First-principles data

When LaAlSiO (space group P6_3mc, no. 186) (2.5 GPa) is calculated with DFT-PBEsol, the electron effective mass is 0.28 electron masses.
We ran r2SCAN+D3(BJ) on Sr3Ga3Ge2TaO14 (space group P321, no. 150) (+3% (0001) biaxial strain) and found that its energy relative to the unstrained cell is 11.75 meV/atom and its mean in-plane stress, positive in tension is 4.486 GPa.
When beta-cristobalite silica (space group I-42d, no. 122) is calculated with DFT (LDA), the shear modulus (Hill average) is 26.98 GPa, the Young's modulus (Hill average) is 61.33 GPa, the elastic constant C11 is 73.66 GPa, the elastic constant C12 is -25.09 GPa and the elastic constant C13 is 25.81 GPa. When SiO2 (amorphous) is measured, the shear modulus is 30 GPa (quartz fiber) and the Young's modulus is 72.4 GPa (fiber).
When NaInMoF6 (space group P312, no. 149) (in the NaInTiF6 lattice) is calculated with DFT-r2SCAN (remark: doubtful: the cell isn't fully relaxed), the magnetic moment is 0.2 μB per atom.
When PuRh3 (space group Pm-3m) is calculated with DFT-r2SCAN, the lowest optical phonon at the zone centre (negative if imaginary) is 133.1 cm⁻¹.
When HfTa4C3N (space group Cm) (+1% uniaxial strain along [100]) is calculated with LDA (VWN), the density of states within about 0.2 eV of the Fermi level is 0.438 states/eV per atom.
When Ti4MoRu3 (space group P4/mmm, no. 123) is calculated with DFT-PBEsol, the density of states within about 0.2 eV of the Fermi level is 0.618 states/eV per atom.
When Fe2Co (space group P-3m1, no. 164) (+2.4% (0001) biaxial strain) is calculated with MACE-MPA-0 (machine-learned potential), the volume is 12 Å³ per atom.
We ran HSEsol on SbCr2AlO6 (space group R3, no. 146) and found that its shear modulus (Hill average) is 91.68 GPa, its Young's modulus (Hill average) is 240.5 GPa, its elastic constant C11 is 358.2 GPa, its elastic constant C12 is 180.1 GPa, its elastic constant C13 is 149.7 GPa and its elastic constant C33 is 268.9 GPa.
We ran DFT-r2SCAN on LuMn6Se8 (space group Fm-3m) (+1% uniaxial strain along [111]) (remark: not the ground state) and found that its magnetic moment is 1.9 μB per atom.
We ran DFT-r2SCAN on In2AlP2As (space group P3m1, no. 156) ((0001)-plane biaxial strain: +1.6%, cell clamped out of plane) and found that its hole mass (harmonic mean over directions) is 0.197 m_e, its energy relative to the unstrained cell is 6.443 meV/atom and its mean in-plane stress, positive in tension is 2.548 GPa.
We ran PET-OMat-S (machine-learned potential) on SrPtCu4 (space group P-6m2, no. 187) and found that its formation energy is -0.3 eV per atom.